transition-state theory on r2SCAN+rVV10 run on clean (110) facet of W, dichlorobis(cyclopentadienyl)hafnium adsorbed on a full inhibitor layer of butanethiol (bound by BuSH → C4H9* + S* + ½ H2; 2.7 per nm²), 1.48 nm² surface unit cell (remark: not checked against measurements; with estimated vibrations) finished: Arrhenius activation energy Ea,des for desorption of the intact molecule, T = 250 °C = 0.79 eV, log₁₀ of the Arrhenius prefactor for desorption of the intact molecule, in s⁻¹, at 250 °C = 17.6, log10 of the rate coefficient for molecular desorption in s⁻¹ at 150 °C = 8.2, log10 of the rate coefficient for molecular desorption in s⁻¹ at 250 °C = 10.1, log10 of the rate coefficient for molecular desorption in s⁻¹ at 350 °C = 11.3
transition-state theory on rev-vdW-DF2//r2SCAN+rVV10 run on amorphous Ta2O5 with 4.7 OH per nm², bis(ethylcyclopentadienyl)ruthenium adsorbed on a full inhibitor layer of acetic acid (bound by AcOH + OH* → C2H3O2* + H2O; 3.9 per nm²), less one molecule per cell,, 1.27 nm² cell (remark: not checked against measurements; one patch of a glass that a learned potential made; the slab has a lower form; with estimated vibrations) finished: Arrhenius activation energy Ea,des for desorption of the intact molecule, T = 250 °C = 1.12 eV, log10 of the rate coefficient for molecular desorption in s⁻¹ at 150 °C = 4.9, log10 of the rate coefficient for molecular desorption in s⁻¹ at 250 °C = 7.4, log10 of the rate coefficient for molecular desorption in s⁻¹ at 350 °C = 9.2
transition-state theory on r2SCAN+rVV10 run on clean (110) facet of Mo, tricarbonyl(cycloheptatriene)molybdenum adsorbed, 1.12 nm² surface unit cell (remark: the adsorbed molecule has a nearly broken bond) finished: Arrhenius activation energy Ea,des for desorption of the intact molecule, T = 250 °C = 6.10 eV, log₁₀ of the Arrhenius prefactor for desorption of the intact molecule, in s⁻¹, at 250 °C = 20.7, log10 of the rate coefficient for molecular desorption in s⁻¹ at 150 °C = -52.1, log10 of the rate coefficient for molecular desorption in s⁻¹ at 250 °C = -38.1, log10 of the rate coefficient for molecular desorption in s⁻¹ at 350 °C = -28.7, log10 of the rate coefficient for molecular desorption in s⁻¹ at 450 °C = -21.9
transition-state theory on r2SCAN+rVV10 run on non-crystalline Si₃N₄ with 4.3 surface NH₂ and 4.3 surface NH per square nanometer, trimethylamine adsorbed, 1.16 nm² surface unit cell (remark: not checked against measurements; one patch of a glass that a learned potential made; the slab has a lower form) finished: Arrhenius activation energy Ea,des for desorption of the intact molecule, T = 250 °C = 0.45 eV, log₁₀ of the Arrhenius prefactor for desorption of the intact molecule, in s⁻¹, at 250 °C = 15.8, log10 of the rate coefficient for molecular desorption in s⁻¹ at 150 °C = 10.4, log10 of the rate coefficient for molecular desorption in s⁻¹ at 250 °C = 11.4, log10 of the rate coefficient for molecular desorption in s⁻¹ at 350 °C = 12.1, log10 of the rate coefficient for molecular desorption in s⁻¹ at 450 °C = 12.6
transition-state theory on r2SCAN+rVV10 run on clean TiN(100) surface, (cyclopentadienyl)indium adsorbed, 1.16 nm² surface unit cell (remark: not checked against measurements; its electronic state is in doubt) finished: Arrhenius activation energy Ea,des for desorption of the intact molecule, T = 250 °C = 0.67 eV, log₁₀ of the Arrhenius prefactor for desorption of the intact molecule, in s⁻¹, at 250 °C = 16.0, log10 of the rate coefficient for molecular desorption in s⁻¹ at 150 °C = 8.0, log10 of the rate coefficient for molecular desorption in s⁻¹ at 250 °C = 9.5, log10 of the rate coefficient for molecular desorption in s⁻¹ at 350 °C = 10.5, log10 of the rate coefficient for molecular desorption in s⁻¹ at 450 °C = 11.3
transition-state theory on HSE06-D3(BJ)//r2SCAN+rVV10 run on SiOCH model surface of methylated a-SiO₂ (2.8 Si-CH₃/nm², 1.4 OH/nm²), bis(2,4-dimethylpentadienyl)ruthenium adsorbed on a full inhibitor layer of bis(dimethylamino)dimethylsilane (bound by SiMe2(NMe2)2 + H* → SiC4H12N* + C2H7N; 0.7 per nm²), 1.45 nm² surface unit cell (remark: not checked against measurements; one patch of a glass that a learned potential made; the slab may have a lower form; with estimated vibrations) finished: Arrhenius activation energy Ea,des for desorption of the intact molecule, T = 250 °C = 0.70 eV, log10 of the rate coefficient for molecular desorption in s⁻¹ at 150 °C = 10.6, log10 of the rate coefficient for molecular desorption in s⁻¹ at 250 °C = 12.2
transition-state theory on optB88-vdW//r2SCAN+rVV10 run on amorphous Al2O3 with 7.2 OH per nm², MoO2Cl2 adsorbed on a full inhibitor layer of iodoethane (bound by EtI + H* → C2H5* + HI; 4.5 per nm²), less one molecule per cell,, 1.11 nm² cell (remark: not checked against measurements; one patch of a glass that a learned potential made; the slab has a lower form; with estimated vibrations) finished: Arrhenius activation energy Ea,des for desorption of the intact molecule, T = 400 °C = 1.05 eV, log10 of the rate coefficient for molecular desorption in s⁻¹ at 250 °C = 7.7, log10 of the rate coefficient for molecular desorption in s⁻¹ at 400 °C = 9.9, log10 of the rate coefficient for molecular desorption in s⁻¹ at 550 °C = 11.3
transition-state theory on rev-vdW-DF2//r2SCAN+rVV10 run on OH-terminated a-WO₃ (4.1 OH/nm²) as a model for tungsten native oxide, H2O adsorbed on a full inhibitor layer of acetic acid (bound by AcOH + OH* → C2H3O2* + H2O; 3.4 per nm²), 1.46 nm² surface unit cell (remark: r2SCAN+rVV10 missed its lab check on layers' densities and losses; one patch of a glass that a learned potential made) finished: Arrhenius activation energy Ea,des for desorption of the intact molecule, T = 250 °C = 0.71 eV, log10 of the rate coefficient for molecular desorption in s⁻¹ at 150 °C = 8.3, log10 of the rate coefficient for molecular desorption in s⁻¹ at 250 °C = 9.9, log10 of the rate coefficient for molecular desorption in s⁻¹ at 350 °C = 11.0, log10 of the rate coefficient for molecular desorption in s⁻¹ at 450 °C = 11.8
transition-state theory on rev-vdW-DF2//r2SCAN+rVV10 run on amorphous TiO₂ surface with an OH density of 4.1 nm⁻², bis(acetylacetonato)dioxomolybdenum adsorbed, 1.46 nm² surface unit cell (remark: not checked against measurements; a lower, reacted state exists; one patch of a glass that a learned potential made) finished: Arrhenius activation energy Ea,des for desorption of the intact molecule, T = 250 °C = 1.42 eV, log10 of the rate coefficient for molecular desorption in s⁻¹ at 150 °C = 3.7, log10 of the rate coefficient for molecular desorption in s⁻¹ at 250 °C = 6.9, log10 of the rate coefficient for molecular desorption in s⁻¹ at 350 °C = 9.1, log10 of the rate coefficient for molecular desorption in s⁻¹ at 450 °C = 10.6
transition-state theory on rev-vdW-DF2//r2SCAN+rVV10 run on hydroxyl-covered hexagonal La₂O₃(0001) (OH coverage 10.0 nm⁻²), HfCl4 adsorbed, 1.20 nm² surface unit cell (remark: not checked against measurements; includes a rearrangement of the surface; the slab has a lower form; the surface has many forms, and lower ones may exist) finished: Arrhenius activation energy Ea,des for desorption of the intact molecule, T = 250 °C = 3.33 eV, log10 of the rate coefficient for molecular desorption in s⁻¹ at 150 °C = -20.7, log10 of the rate coefficient for molecular desorption in s⁻¹ at 250 °C = -13.1, log10 of the rate coefficient for molecular desorption in s⁻¹ at 350 °C = -8.0, log10 of the rate coefficient for molecular desorption in s⁻¹ at 450 °C = -4.3
transition-state theory on r2SCAN+rVV10 run on amorphous HfO₂ surface with an OH density of 6.7 nm⁻², HfCl4 adsorbed on a full inhibitor layer of hexanethiol (bound by HexSH + OH* → C6H13S* + H2O; 4.2 per nm²), 1.19 nm² surface unit cell (remark: not checked against measurements; one patch of a glass that a learned potential made; the adsorbed precursor has a lower state, perhaps behind a barrier; with estimated vibrations) finished: Arrhenius activation energy Ea,des for desorption of the intact molecule, T = 250 °C = 0.74 eV, log₁₀ of the Arrhenius prefactor for desorption of the intact molecule, in s⁻¹, at 250 °C = 18.2, log10 of the rate coefficient for molecular desorption in s⁻¹ at 150 °C = 9.4, log10 of the rate coefficient for molecular desorption in s⁻¹ at 250 °C = 11.1, log10 of the rate coefficient for molecular desorption in s⁻¹ at 350 °C = 12.2
transition-state theory on HSE06-D3(BJ)//r2SCAN+rVV10 run on H-terminated Si(100)-(2×1), one H per surface dimer atom, MoCl5 adsorbed on a full inhibitor layer of butylphosphonic acid (bound by BuPO3H2 + H* → PC4H10O3* + H2; 5.1 per nm²), 1.18 nm² surface unit cell (remark: not checked against measurements; its electronic state is in doubt; with estimated vibrations) finished: Arrhenius activation energy Ea,des for desorption of the intact molecule, T = 400 °C = 0.54 eV, log10 of the rate coefficient for molecular desorption in s⁻¹ at 250 °C = 11.3, log10 of the rate coefficient for molecular desorption in s⁻¹ at 400 °C = 12.5, log10 of the rate coefficient for molecular desorption in s⁻¹ at 550 °C = 13.2
transition-state theory on rev-vdW-DF2//r2SCAN+rVV10 run on unpassivated (010)-oriented NiSi (Pnma axes, with b the smallest lattice constant), HfCl4 adsorbed on a full inhibitor layer of butanethiol (bound by BuSH → C4H9S* + H*; 4.4 per nm²), 1.13 nm² surface unit cell (remark: not checked against measurements; the slab has a lower form; with estimated vibrations) finished: Arrhenius activation energy Ea,des for desorption of the intact molecule, T = 250 °C = 0.44 eV, log10 of the rate coefficient for molecular desorption in s⁻¹ at 150 °C = 11.3, log10 of the rate coefficient for molecular desorption in s⁻¹ at 250 °C = 12.3, log10 of the rate coefficient for molecular desorption in s⁻¹ at 350 °C = 12.9
transition-state theory on optB88-vdW//r2SCAN+rVV10 run on bare Ru(0001), dicarbonyl(cyclopentadienyl)(ethyl)ruthenium adsorbed on a full inhibitor layer of aniline (bound by aniline → C6H6N* + ½ H2; 1.9 per nm²), less one molecule per cell,, 1.57 nm² cell (remark: not checked against measurements; with estimated vibrations) finished: Arrhenius activation energy Ea,des for desorption of the intact molecule, T = 250 °C = 2.69 eV, log10 of the rate coefficient for molecular desorption in s⁻¹ at 150 °C = -12.2, log10 of the rate coefficient for molecular desorption in s⁻¹ at 250 °C = -6.0, log10 of the rate coefficient for molecular desorption in s⁻¹ at 350 °C = -1.9
transition-state theory on r2SCAN+rVV10 run on clean (111) facet of Pt, MoCl5 adsorbed on a full inhibitor layer of 3-hexyne (bound by hexyne → C6H9* + ½ H2; 3.0 per nm²), 1.67 nm² surface unit cell (remark: not checked against measurements; each molecule is taken to wait as the bound ion; the adsorbed precursor is ionized, so this holds only at about one per cell; with estimated vibrations) finished: Arrhenius activation energy Ea,des for desorption of the intact molecule, T = 400 °C = 1.55 eV, log₁₀ of the Arrhenius prefactor for desorption of the intact molecule, in s⁻¹, at 400 °C = 16.8, log10 of the rate coefficient for molecular desorption in s⁻¹ at 250 °C = 1.8, log10 of the rate coefficient for molecular desorption in s⁻¹ at 400 °C = 5.2, log10 of the rate coefficient for molecular desorption in s⁻¹ at 550 °C = 7.3
transition-state theory on optB88-vdW//r2SCAN+rVV10 run on bare TiSi₂(001) in the C54 phase, MoCl5 adsorbed on a full inhibitor layer of acetylacetone (enol) (bound by Hacac → C5H7O2* + H*; 2.6 per nm²), 1.57 nm² surface unit cell (remark: not checked against measurements; each molecule is taken to wait as the bound ion; the adsorbed precursor is ionized, so this holds only at about one per cell; the slab has a lower form; with estimated vibrations) finished: Arrhenius activation energy Ea,des for desorption of the intact molecule, T = 400 °C = 2.03 eV, log10 of the rate coefficient for molecular desorption in s⁻¹ at 250 °C = -2.7, log10 of the rate coefficient for molecular desorption in s⁻¹ at 400 °C = 1.7, log10 of the rate coefficient for molecular desorption in s⁻¹ at 550 °C = 4.4
transition-state theory on r2SCAN+rVV10 run on amorphous InGaZnO₄ surface with an OH density of 6.9 nm⁻², tetrakis(dimethylamido)hafnium adsorbed, 1.16 nm² surface unit cell (remark: not checked against measurements; a lower, reacted state exists; one patch of a glass that a learned potential made; the slab has a lower form) finished: Arrhenius activation energy Ea,des for desorption of the intact molecule, T = 250 °C = 2.70 eV, log₁₀ of the Arrhenius prefactor for desorption of the intact molecule, in s⁻¹, at 250 °C = 23.0, log10 of the rate coefficient for molecular desorption in s⁻¹ at 150 °C = -9.2, log10 of the rate coefficient for molecular desorption in s⁻¹ at 250 °C = -3.1, log10 of the rate coefficient for molecular desorption in s⁻¹ at 350 °C = 1.1, log10 of the rate coefficient for molecular desorption in s⁻¹ at 450 °C = 4.1
transition-state theory on HSE06-D3(BJ)//r2SCAN+rVV10 run on amorphous MoO3 with 4.1 OH per nm² (a model of molybdenum's native oxide), HfCl4 adsorbed on a full inhibitor layer of aniline (bound by aniline + OH* → C6H6N* + H2O; 2.7 per nm²), 1.46 nm² cell (remark: not checked against measurements; one patch of a glass that a learned potential made; with estimated vibrations) finished: Arrhenius activation energy Ea,des for desorption of the intact molecule, T = 250 °C = 1.36 eV, log10 of the rate coefficient for molecular desorption in s⁻¹ at 150 °C = 1.6, log10 of the rate coefficient for molecular desorption in s⁻¹ at 250 °C = 4.7, log10 of the rate coefficient for molecular desorption in s⁻¹ at 350 °C = 6.8